the gas-phase reaction [Sn(NMe2)2]2 → 2 Sn(NMe2)2 was studied in ωB97M(2)//PBE0-D3(BJ) (remark: not checked against measurements), where its dissociation enthalpy at 298 K equals 136.0 kJ/mol. the reaction Ti(SiH3)4(g) + e⁻ → Ti(SiH3)3(g) + SiH3⁻(g) was studied in CCSD(T)//ωB97X-D3(BJ) (remark: not checked against measurements), where its minimum energy thermochemically required for the reaction at 0 K equals 0.50 eV. A Zn atom (bonded to 4 O at 1.94 to 2.00 Å) in a-InGaZnO4 at a low density of 4.75 g/cm³ (pristine, quenched model 6) was studied in HSE06 on r2SCAN geometries (remark: such values missed their lab check; a learned potential made the glass), where its ⁶⁷Zn quadrupole coupling constant (C_Q) equals 10.3 MHz. N on O's site in amorphous In-Ga-Zn oxide (In:Ga:Zn = 1:1:2) (at an O site originally bonded to Ga at 1.83 Å, Zn at 1.95 Å, Zn at 1.97 Å, Zn at 2.05 Å) was studied in DD-PBE0 (remark: a learned potential made the glass; not checked against measurements, and a related check on crystals missed; a single hole may be bound too weakly; one site in one model), where its (+1/0) charge transition level below the CBM equals 2.00 eV, its (0/-1) charge transition level below the CBM equals 1.71 eV, its (+1/0) charge transition level above the VBM equals 1.57 eV and its (0/-1) charge transition level above the VBM equals 1.86 eV. Within ωB97M-V/SMD//B3LYP-D4, the third transition state in the aqueous cleavage of the Si-O bond of SiF3-OSiH3 (a cluster model of SiO2) by water (helped by H2SO4) (3 further explicit waters, etchant at 1 mol/L, its parts already together, associative path; at this point: H transfer) is found to have a Wiberg bond order (WBO) of the silicon–oxygen bond to the leaving group of 0.46, an intrinsic atomic orbital partial charge on the central silicon atom of 2.02 e and an IAO partial charge of the leaving oxygen atom of -0.90 e. A V_Ga center in zinc blende GaP [F-43m] (charge -1, spin 1, about C3v symmetry, nucleus: Ga with 4 P at 2.36 to 2.39 Å, 2.36 Å from the atom with the most spin, mean of 6 alike) was studied in DD-PBE0 on HSE06 geometries (remark: the isotropic part lacks core polarization), where its ⁶⁹Ga isotropic hyperfine coupling equals -7.97 MHz and its ⁶⁹Ga anisotropic hyperfine parameter b (A∥ = a + 2b) equals 2.85 MHz. An O atom (bonded to 3 Ga; 3.51 Å from the defect) at interstitial H (charge +1; as a hydroxyl; nearest metals Ga at 2.4 Å, Zn at 2.4 Å, Ga at 2.6 Å, Ga at 3.1 Å and Ga at 3.2 Å) in amorphous ternary oxide containing gallium and zinc in a mole ratio of 5 to 1 was studied in HSE06 on r2SCAN geometries (remark: such values missed their lab check; a learned potential made the glass), where its nuclear quadrupole coupling constant C_Q of ¹⁷O equals 5.38 MHz. inward diffusion of N at the Ru(0001) surface (the most weakly bound atom of an adsorbed layer of 10.5 N atoms/nm² (6 per cell), with the others left on the surface, from its most stable site on the surface to that up to 2.15 Å deep) was studied in rev-vdW-DF2 + harmonic transition-state theory (remark: not checked against measurements; metastable, as a structure with two adatoms bonded lies lower), where its log₁₀(k/s⁻¹) at 200 °C equals -7.2, its log₁₀(k/s⁻¹) at 300 °C equals -3.7 and its log₁₀(k/s⁻¹) at 400 °C equals -1.2. Within rev-vdW-DF2, CH3CH(CH)NCH* dissociation into CH3CHCH* and HCN* on the Al/Co-terminated CoAl(110) surface (remark: not checked against measurements) is found to have a ΔE_rxn (species adsorbed separately) of -0.81 eV. Within r2SCAN+rVV10, TiCl4 on an initially clean TiO2(001) surface, anatase polymorph (molecular adsorption, coverage 0.78 nm⁻²) (remark: partly dissociated, with a bond stretched by over 18%; the real surface's reconstruction is left out; at best metastable, as a reacted form is lower in r2SCAN+rVV10; a bond of the surface opens) is found to have a minimum Cl-Ti distance between adsorbate Cl and surface Ti of 2.29 Å, a minimum Ti-O distance between adsorbate Ti and surface O of 1.82 Å and a largest Δr(Ti–Cl) upon adsorption of 0.501 Å. the gas-phase ion-pair formation e⁻ + Mo(EtCp)(CO)(NO) → Mo(CO)(NO)⁺ + EtCp⁻ + e⁻ was studied in r2SCAN-D4//ωB97X-D3(BJ) (remark: not checked against measurements; the double hybrid and the other functionals disagree), where its minimum energy thermochemically required for the reaction at 0 K equals 10.05 eV. Within scalar-relativistic r2SCAN, the isolated neutral Ga–Hf diatomic system (lowest-energy electronic solution found, interaction potential in units of the bare nucleus–nucleus Coulomb energy) (remark: not checked against measurements; lacks spin-orbit coupling, which matters here) is found to have a V(r)/[Z₁Z₂e²/(4πε₀r)] at a separation of 1 Å of 0.00517, a V(r)/[Z₁Z₂e²/(4πε₀r)] at a separation of 1.1 Å of 0.00360, a V(r)/[Z₁Z₂e²/(4πε₀r)] at a separation of 1.2 Å of 0.00251, a V(r)/[Z₁Z₂e²/(4πε₀r)] at a separation of 1.3 Å of 0.00175, a V(r)/[Z₁Z₂e²/(4πε₀r)] at a separation of 1.4 Å of 0.00122 and a V(r)/[Z₁Z₂e²/(4πε₀r)] at a separation of 1.5 Å of 0.000840. SiH(NMe2)3 adsorbed on bare Rh(111) (coverage 1.01 per nm², reacted: split into SiC6H18N3 (on Rh) and H (on Rh), 1 Si-H bond opened) was studied in rev-vdW-DF2 (remark: the same calculation in r2SCAN+rVV10 missed its lab check; other products may be lower), where its reactive adsorption energy from the gas (negative if exothermic) equals -3.15 eV. MgAg2Cd [Fm-3m] (r2SCAN structure) was studied in PBEsol, where its Fermi velocity averaged over the Fermi surface equals 14.0 ×10⁵ m/s. the splitting of SiH3SiH* into SiH3* and SiH* on the CoSi2(111) surface with silicon as the outermost layer was studied in optB88-vdW//rev-vdW-DF2 (remark: not checked against measurements), where its ΔE_rxn (species adsorbed separately) equals -0.46 eV. The reaction Ru(tmm)(CO)3 → Ru(CO)3* + tmm* (Ru(tmm)(CO)3 = tricarbonyl(trimethylenemethane)ruthenium) on disordered RuO2 layer on Ru(0001), with 3.8 OH per nm² (a model of ruthenium's native oxide) (1.57 nm² cell, gas at 10 Pa) was studied in transition-state theory on rev-vdW-DF2//r2SCAN+rVV10 (remark: this method missed its lab check on sticking probabilities; includes a change of the surface's moments; its electronic state is in doubt; one patch of a glass that a learned potential made; the adsorbed molecule has a nearly broken bond; the product can fall back, so it assumes a further step that takes 1 s; with estimated vibrations), where its log10(r_net / s⁻¹) per site at 150 °C, competing reactions neglected equals -15.5, its log10(r_net / s⁻¹) per site at 250 °C, competing reactions neglected equals -14.5, its log10(r_net / s⁻¹) per site at 350 °C, competing reactions neglected equals -14.4 and its log10(r_net / s⁻¹) per site at 450 °C, competing reactions neglected equals -14.4. A Cr_Zn center in zincite (ZnO) (charge +2, spin 1, about C3v symmetry, nucleus: Cr with 4 O at 1.78 to 1.79 Å, part of the defect and with the most spin) was studied in HSE06 (remark: transition-metal guests' couplings missed their lab check; the orbital term is left out, and may be large), where its weakest principal component of the chromium-53 hyperfine interaction equals 19.9 MHz, its middle ⁵³Cr hyperfine tensor eigenvalue (ordered by absolute value) equals 24.4 MHz, its largest-magnitude principal value of the ⁵³Cr hyperfine tensor equals 24.4 MHz and its core-polarization contribution to the ⁵³Cr isotropic hyperfine constant equals 52.4 MHz. Within transition-state theory on ωB97M-V, the gas-phase reaction SnH2 → Sn + H2 (remark: not checked against measurements; spin-contaminated; the products need a change of spin) is found to have a log10(k∞/s⁻¹) at 200 °C of -1.8, a log10(k∞/s⁻¹) at 300 °C of 0.8 and a log10(k∞/s⁻¹) at 400 °C of 2.7. Within HSE06, Au on In's site in zinc-blende InP [F-43m] (net spin 3 μB at charge +1 and 2 μB at charge 0) (remark: the spin is unsure; from an extrapolated curve; such barriers missed their lab check, and real ones can be far lower) is found to have a height of the crossing point above the initial-state minimum in the configuration coordinate diagram, electron capture at q = +1 of 2.00 eV. Within ωB97M-V//PBE0-D3(BJ), the gas-phase reaction SiH3Br → SiH2Br + H is found to have a ΔH_diss(298 K) of the bond of 382.6 kJ/mol, a Gibbs free energy of reaction at 298 K and 1 bar of 345 kJ/mol, a Gibbs free energy of reaction at 500 K and 1 bar of 319 kJ/mol and a Gibbs free energy of reaction at 700 K and 1 bar of 292 kJ/mol. gaseous SiH3CH3 was studied in PBE0-D3(BJ), where its C–H distance equals 1.09 Å, its Si–C distance equals 1.87 Å and its Si–H distance equals 1.49 Å. a single In atom on unsupported monolayer hexagonal BN with a one-ring, six-atom pore was studied in r2SCAN+rVV10 (remark: this method missed its lab check), where its binding strength at the deepest site, measured from the isolated atom (positive if bound) equals 4.28 eV, its energy at the most stable site relative to bulk In equals -1.64 eV and its energy of the lowest-energy site referenced to the adatom on the pristine sheet equals -3.96 eV. Within HSE06-D3(BJ)//r2SCAN+rVV10, MoCl5 adsorbed on a full inhibitor layer of aniline (bound by aniline → C6H6N* + H*; 1.7 per nm²), less one molecule per cell, on bare amorphous HfO2 (1.19 nm² cell) (remark: not checked against measurements; includes a rearrangement of the surface; one patch of a glass that a learned potential made; the reference layer relaxed to a lower form) is found to have an adsorption energy of the intact molecule, negative when bound of -3.72 eV. A surface N atom (bonded to 2 Si, and to Si of the adsorbate; 0.2 Å below the adsorbate-free surface's top heavy atom) beside reacted SiH4 (split into SiH3 (on N and Si) and H (on Si)) on pristine (0001) facet of β-phase Si3N4 (coverage = 0.67/nm2) was studied in r2SCAN+rVV10 (remark: the surface is metastable, as it has a lower form; other products may be lower), where its shortest N–Si bond length equals 1.75 Å, its longest N–Si bond equals 1.76 Å and its d(N–Si_ads) equals 1.70 Å. Within PBEsol on HSE06 geometries, a Co_In center in c-In2O3 (charge +1, spin 1/2, on the In site with 6 O at a mean 2.18 Å, about S6 symmetry, nucleus: O with 4 In at 2.12 to 2.24 Å, 4.06 Å from the atom with the most spin, mean of 6 alike) is found to have an isotropic ¹⁷O HFCC of -1.10 MHz, an anisotropic ¹⁷O hyperfine coupling constant b (A∥ = a + 2b) of -1.76 MHz, a ¹⁷O CQ of -1.44 MHz and an atomic spin population (Voronoi partitioning) of 0.010 electrons. A free-standing [2-1-10] NW (diameter 0.43 nm) of hexagonal TaN [P-6m2] (4 atoms per unit cell, composition Ta2N2) was studied in PBEsol on rescaled r2SCAN geometries (remark: not checked against measurements), where its excess energy with respect to bulk at 0 K equals 2.204 eV per atom and its excess energy normalized by the nominal surface area at 0 K equals 3.57 J m⁻². Within ωB97M-V/SMD//B3LYP-D4 with no outer waters, aqueous [HfCl(H2O)7]³⁺ (dodecahedral, singlet) is found to have an IAO charge on Hf of 1.73 e, an IAO charge q(Cl) of the ligand atom of -0.46 e, an IAO group charge averaged over the water ligands of 0.25 e and an IAO charge on the most positive H of 0.458 e. gaseous Mo(O)MeCl (name: chloro(methyl)oxomolybdenum) was studied in r2SCAN-D4//ωB97X-D3(BJ) (remark: not checked against measurements), where its ionization energy without geometry relaxation equals 9.04 eV, its IP_ad equals 8.20 eV, its electron affinity at the fixed neutral geometry equals 1.27 eV, its adiabatic electron affinity (AEA) equals 1.38 eV and its vertical electron detachment energy of the anion equals 1.41 eV. Within DD-PBE0, a single O2 molecule in an interstitial position in amorphous 1:2 Ga-Zn oxide (site by a void, relaxed structure for q = 0: triplet O2, zero metal coordination on each O) (remark: a learned potential made the glass; not checked against measurements, and a related check on crystals missed; one site in one model; includes a lasting rearrangement of the glass) is found to have a (0/-1) charge transition level below the CBM of 0.97 eV and a (-1/-2) charge transition level below the CBM of 1.26 eV. Within ωB97M-V/SMD//B3LYP-D4 with 12 explicit outer waters, [FeF5(H2O)]2- (solvent: water) (octahedral coordination, spin sextet) is found to have a net IAO charge on the outer-sphere waters of -0.41 e. a free-standing (001) film of 6 cation layers cut from polar orthorhombic (Pca21) Hf0.5Zr0.5O2 (polar axis c, Hf and Zr in alternate planes, 1×2 cell, with 2 × (OH⁻ added on the positive face and H⁺ added on the negative face), doped with 1 Ti for Hf per 53 Å² cell, dopants in the outermost cation layer at the polarization's negative face) was studied in r2SCAN on r2SCAN+rVV10 geometries (remark: not checked against measurements; sensitive to the arrangement of H), where its doping-induced change in the vacuum level difference (positive polar surface minus negative polar surface) equals -1.33 eV. Within harmonic transition-state theory on rev-vdW-DF2, the elementary step CNH2* → CNH* + H* at the Al/Sc-terminated (111) surface of Al3Sc (remark: this method missed its lab check on barriers) is found to have a decadic logarithm of the forward rate coefficient in s⁻¹ at 200 °C of 3.5, a decadic logarithm of the forward rate coefficient in s⁻¹ at 300 °C of 5.2, a decadic logarithm of the forward rate coefficient in s⁻¹ at 400 °C of 6.5 and a log10 kb (s⁻¹ per site, unit coverages) at 300 °C of 3.0.